Calculated properties

[GGA-PBEsol] Rb₃BiF₆ (R3, no. 146), neutral Rb-site vacancy (site 2 of 3), 30-atom cell, from the pure elements: defect formation energy = 4.64 eV
[SG4] TiW₂Mo₄Al (R3̄m, no. 166), neutral Ti-site vacancy, 32-atom cell, from the pure elements (remark: doubtful: it includes the strain energy of another functional's geometry): defect formation energy = 4.36 eV
[r2SCAN+rVV10] LiCa2RuO6 (P21/c), neutral Li vacancy, 40-atom cell, from the pure elements: defect formation energy = 4.86 eV
[MS1] Pb4S3Se (P2/m), neutral Se-on-S antisite (site 1 of 3), 32-atom cell, from the pure elements (remark: doubtful: it includes the strain energy of another functional's geometry): defect formation energy = 0.04 eV
[HSE06 hybrid DFT] HgZnSeTe (Pm, no. 6), neutral Te-site vacancy (next to 3 Hg and 1 Zn), 24-atom cell, from the pure elements (remark: doubtful: it includes the strain energy of another functional's geometry): defect formation energy = 1.53 eV
[HSE06 hybrid DFT] BaPdGa₆ (P4/mmm, no. 123), neutral Pd-on-Ga antisite defect (next to 3 Ga and 2 Pd), 32-atom cell, from the pure elements (remark: doubtful: it includes the strain energy of another functional's geometry): defect formation energy = -0.08 eV
[r2SCAN meta-GGA] CsNiC₂N₂Cl (I4/mmm, no. 139), neutral Ni self-interstitial, 28-atom cell, from the pure elements: defect formation energy = 2.02 eV
[SevenNet-l3i5 (machine-learned potential)] KLi₂F₃ (I4/mmm, no. 139), neutral Li-site vacancy, 54-atom cell, from the pure elements: defect formation energy = 4.24 eV
[GGA-PBEsol] NbMoCN (P6̄m2, no. 187), neutral Nb-on-Mo antisite defect, 32-atom cell, from the pure elements: defect formation energy = -0.73 eV
[HSE06 hybrid DFT] MgCd₂Zn₃Te₆ (Pm, no. 6), neutral Te-site vacancy (site 4 of 6), 24-atom cell, from the pure elements: defect formation energy = 2.88 eV
[r2SCAN meta-GGA] Sc₂MnPd₉ (P4/mmm, no. 123), neutral Mn-on-Pd antisite defect (site 1 of 4), 24-atom cell, from the pure elements: defect formation energy = -0.46 eV
[PET-MAD-S 1.6 (machine-learned potential)] MgPtPdGe (F4̄3m, no. 216), neutral Pt-site vacancy, 32-atom cell, from the pure elements: defect formation energy = 0.86 eV